At the PBE level, Sc4Y3N7 [C2/m] (remark: doubtful: it includes the strain energy of another functional's geometry) shows a formation energy of -1.85 eV/atom.

According to r²SCAN, Al2GaTiSb4 [P-4m2] has a formation energy of -0.15 eV/atom.

At the PBE+U level, NiMnCs2F6 [R3m] shows a formation energy of -2.83 eV/atom.

At the r²SCAN level, stishovite (SiO2) [P42/mnm] shows a formation energy of -2.92 eV/atom. When it is measured, the formation enthalpy is -874.4 kJ/mol (stishovite, 298 K).

According to PBEsol, Nb4C3 [R3m] has a formation energy of -0.59 eV/atom.

At the PBEsol level, V5PbGe6 [P3m1] (remark: doubtful: it includes the strain energy of another functional's geometry) shows a formation energy of 0.43 eV/atom.

At the PBE+U level, CdCrGeO5 [C2/c] shows a formation energy of -1.91 eV/atom.

At the r²SCAN level, SiGeP2O [P21] shows a formation energy of -0.65 eV/atom.